The reaction [C4H9S]* + Si(NCO)4 → NCO* + [C4H9S]Si(NCO)3 at a full inhibitor layer of butanethiol (bound by BuSH → C4H9S* + ½ H2; 6.1 per nm²) on clean (111) surface of copper (1.48 nm² of surface per supercell) was studied in rev-vdW-DF2//r²SCAN+rVV10 (remark: not checked against measurements; a surface atom is drawn up, over an unknown barrier; an inhibitor lifts off the surface, over an unknown barrier; from a constrained structure, not a true saddle), where its apparent barrier (transition state vs. separated reactants) equals 3.89 eV and its energy barrier with respect to the adsorbed state equals 4.26 eV.
Within optB88-vdW//r²SCAN+rVV10, the reaction Si(NCO)4 → Si(NCO)3* + NCO* at a full inhibitor layer of aniline (bound by aniline → C6H6N* + ½ H2; 2.6 per nm²), less one molecule per cell, on clean (110) surface of molybdenum (1.54 nm² of surface per supercell) (remark: not checked against measurements) is found to have an apparent barrier (transition state vs. separated reactants) of -2.78 eV, an inhibitor-induced shift in transition-state energy (inhibited minus uninhibited surface, each at its best site) of 0.66 eV and a ΔE, separated reactants → adsorbed products of -2.88 eV.
Within HSE06-D3(BJ)//r²SCAN+rVV10, the reaction O-H* + SiHCl3 → O-SiCl3* + H2 on amorphous Al$_2$O$_3$ with 7.2 OH/nm² (1.11 nm² of surface per supercell) (remark: r2SCAN+rVV10 missed its lab check on barriers; a higher saddle may lie on the way; one patch of a glass that a learned potential made; other bonds change too; the slab has a lower form) is found to have an apparent barrier (transition state vs. separated reactants) of -0.42 eV.
The reaction Ru(EtCp)2 → C14H17Ru* + H* (by C-H scission, and then H2O leaves to the gas; Ru(EtCp)2 = bis(ethylcyclopentadienyl)ruthenium) at a full inhibitor layer of 3-hexyne (bound by hexyne + H* → C6H11*; 2.8 per nm²) on wurtzite-structure (B4) CoO(0001) with 5.7 bridging OH per nm², standing in for the native oxide of cobalt (1.40 nm² of surface per supercell) was studied in HSE06-D3(BJ)//r²SCAN+rVV10 (remark: not checked against measurements; from a constrained structure, not a true saddle; the highest top is that of the by-product's leaving; the true top may be higher), where its apparent barrier (transition state vs. separated reactants) equals 2.32 eV, its energy barrier with respect to the adsorbed state equals 2.97 eV and its energy of an earlier top, at which the bonds change (relative to the separated reactants) equals 2.03 eV.
The reaction [C6H5N]H* + AlMe2(OiPr) → [C6H5N]AlMe(OiPr)* + CH4 (AlMe2(OiPr) = isopropoxodimethylaluminium) at a full inhibitor layer of aniline (bound by aniline → C6H6N* + ½ H2; 2.7 per nm²) on clean (110) surface of tungsten (1.48 nm² of surface per supercell) was studied in optB88-vdW//r²SCAN+rVV10 (remark: not checked against measurements), where its apparent barrier (transition state vs. separated reactants) equals 0.00 eV, its energy barrier with respect to the adsorbed state equals 1.31 eV, its ΔE, separated reactants → adsorbed products equals -1.50 eV and its ΔE, separated reactants → separated products equals -1.25 eV.
Within rev-vdW-DF2//r²SCAN+rVV10, the reaction Ru(tmm)(CO)3 → C7H5O3Ru* + H* (by C-H scission, on the surface's metal atoms; Ru(tmm)(CO)3 = tricarbonyl(trimethylenemethane)ruthenium) at a full inhibitor layer of aniline (bound by aniline → C6H6N* + ½ H2; 4.0 per nm²) on Ru(0001), with a quarter layer of O in hcp hollows (2×2) (1.76 nm² cell) (remark: not checked against measurements; an unconfirmed saddle; includes a rearrangement of the surface; the inhibitors move aside, over an unknown barrier) is found to have an apparent barrier (transition state vs. separated reactants) of 1.66 eV, an energy barrier with respect to the adsorbed state of 2.04 eV and an inhibitor-induced shift in transition-state energy (inhibited minus uninhibited surface, each at its best site) of 3.30 eV.
Within ωB97M-V//r²SCAN+rVV10, the reaction [C7H5O2]* + MoO2Cl2 → Cl* + [C7H5O2]MoO2Cl at a full inhibitor layer of benzoic acid (bound by PhCOOH + OH* → C7H5O2* + H2O; 3.4 per nm²) on amorphous SiO$_2$ with 4.1 OH/nm² (1.45 nm² of surface per supercell) (remark: not checked against measurements; a higher saddle may lie on the way; from a constrained structure, not a true saddle; one patch of a glass that a learned potential made; the slab has a lower form) is found to have an apparent barrier (transition state vs. separated reactants) of 0.82 eV and an energy barrier with respect to the adsorbed state of 1.36 eV.
Within rev-vdW-DF2//r²SCAN+rVV10, the reaction [CH3O3S]* + Mo(CO)6 → [CH3O3S]Mo(CO)5* + CO at a full inhibitor layer of methanesulfonic acid (bound by MeSO3H → CH3SO3* + ½ H2; 5.6 per nm²), less one molecule per cell, on bare TiN(100) (1.78 nm² cell) (remark: not checked against measurements) is found to have an apparent barrier (transition state vs. separated reactants) of 0.77 eV, an energy barrier with respect to the adsorbed state of 1.44 eV, a ΔE, separated reactants → adsorbed products of -0.07 eV and a ΔE, separated reactants → separated products of 0.74 eV.